Computed values

Calculations on Na₂BaCuV₂O₈ [C2/c] with r2SCAN+U yield a mean atomic spin moment of copper including its induced spin density of 1 μ_B.

With DFT (r2SCAN), we obtain for Ni₃PdN [Pm3̄m] a mean atomic spin moment of nickel including its induced spin density of 0.58 μ_B and a mean atomic spin moment of palladium including its induced spin density of 0.17 μ_B.

With r2SCAN+U, we obtain for Na₄Y₃MoO₈ [R3̄m] a mean atomic spin moment of molybdenum including its induced spin density of 3 μ_B.

With r2SCAN+U, we obtain for nickel(II) carbonate (NiCO₃) [Pna2₁] a mean atomic spin moment of nickel including its induced spin density of 2 μ_B.

Calculations on FeGe₂F₆ [C2/c] with r2SCAN+U+rVV10 yield a mean atomic spin moment of iron including its induced spin density of 4 μ_B.

Calculations on Li4MnNbW2O12 [P1] with r2SCAN+U yield a mean atomic spin moment of manganese including its induced spin density of 4 μ_B.

Calculations on BaCa₂CoF₈ [P2/m] with r2SCAN+U yield a mean atomic spin moment of cobalt including its induced spin density of 3 μ_B.

Calculations on Sc₂Mg₅Zr [Amm2] with DFT (r2SCAN) yield a mean atomic spin moment of zirconium including its induced spin density of 0.53 μ_B.

Calculations on Ni₂IrPt [P4/mmm] with DFT (r2SCAN) yield a mean atomic spin moment of nickel including its induced spin density of 1.16 μ_B.

Calculations on Ti₂TaAuC [P4/mmm] with DFT (r2SCAN) yield a mean atomic spin moment of titanium including its induced spin density of 0.48 μ_B.

With DFT (r2SCAN), we obtain for RbK₂GdV₂O₈ [P3̄m1] a mean atomic spin moment of gadolinium including its induced spin density of 7 μ_B.

Calculations on dicalcium manganate (Ca₂MnO₄) [Pbam] with r2SCAN+U yield a mean atomic spin moment of manganese including its induced spin density of 3 μ_B.

Calculations on Ag5CuCl8 [I-4] with DFT (r2SCAN) yield a mean atomic spin moment of copper including its induced spin density of 1.47 μ_B.

With DFT (r2SCAN), we obtain for FeCuSb₂ [P3̄m1] (remark: With all its spins parallel, the crystal lies 36 meV per spin above this order in r2SCAN, which is far more than in the model. So its spins don't follow the model, and none of these values can be relied on) a mean atomic spin moment of iron including its induced spin density of 2.57 μ_B.

Calculations on NiSnF6 [R-3] with r2SCAN+U yield a mean atomic spin moment of nickel including its induced spin density of 2 μ_B.

Calculations on Mg₂VO₄ [I4₁/amd] with r2SCAN+U yield a mean atomic spin moment of vanadium including its induced spin density of 1 μ_B.